Computed values

BiCoGaO6 (P42nm, No. 102) by r2SCAN+U+rVV10 -> density 7.56 g/cm³, energy above competing phases 106 meV/atom
Al2TaO5 (P3) by r2SCAN -> density 6.71 g/cm³, energy above competing phases 71 meV/atom, cohesive energy 6.76 eV/atom
CaCu3Os4O12 (Im-3) by r2SCAN+U -> density 9.36 g/cm³, energy above competing phases 58 meV/atom, states at Fermi level 0.34 per eV per atom
PdTiO2 (P-3m1) by r2SCAN+U -> density 5.82 g/cm³, energy above competing phases 323 meV/atom, states at Fermi level 0.43 per eV per atom